B2 Mg2 Ni1 Rh5 (P4/mbm, No. 127)
functional: DFT-HSE06
density of electronic states g(E) within roughly 0.4 eV on either side of the Fermi level: 0.265 states/eV per atom
degree of spin polarisation around E_F: -8.55 %
maximum local spin moment: 1.304 μB

Pd2 Zn7 Zr3 (C2/m, No. 12), neutral missing Zr atom (VZr) (20-fold site), 36-atom cell
functional: r2SCAN+rVV10+SOC
density of electronic states g(E) within roughly 0.4 eV on either side of the Fermi level: 0.799 states/eV per atom